First-principles data

B3LYP-D4/C-PCM gives the transition state in the aqueous oxidation of the Ge-H bond of Ge(SiH3)3-H (a cluster model of SiGe) by H2SO5 (3 further explicit waters, etchant at 1 mol/L, its parts already together, one-step oxidation; at this point: Ge-O forms, H-O forms, Ge-H breaks, O-O breaks and 2 H transfers) a length of the Ge–H bond to the leaving group of 1.634 Å, a magnitude of the imaginary frequency ν‡ of 787 cm^-1, a Ge-O distance (forming bond) of 3.024 Å and an entering group–reaction centre–leaving group angle of 10 deg.
r2SCAN gives an excess oxygen atom in a-TiN (in the deepest energy well of each simulation box, averaged over boxes) (remark: a most stable site has a host atom moved to another place, and a lower one may have been missed; a learned potential made the glass) a first-shell coordination number of O of 3.
optB88-vdW on rev-vdW-DF2 geometries predicts that an ordered monolayer of the amine C10H6F17N (R-NH2 → RNH2*, R = 1H,1H,2H,2H-perfluorodecyl) on pristine GaN(10-10) (Γ = 2.03 molecules nm⁻², 1/cell) (remark: not checked against measurements; protons moved, so the layer isn't quite the equation's product) has a ΔE_rxn per molecule (vs uncoated surface + gas, negative if favourable) of -3.35 eV.
DD-PBE0 on HSE06 geometries predicts that the W_Hf–Zr_Hf pair in monoclinic HfO2 (space group P21/c, #14) (charge 0, spin 1, about C1 symmetry, nucleus: Hf with 7 O at 2.04 to 2.24 Å, 3.4 Å from the atom with the most spin) (remark: hardly checked against measurements for such a metal; the isotropic part lacks core polarization) has a ¹⁷⁷Hf Fermi contact hyperfine interaction of 6.19 MHz and a ¹⁷⁷Hf anisotropic hyperfine parameter b (A∥ = a + 2b) of 0.23 MHz.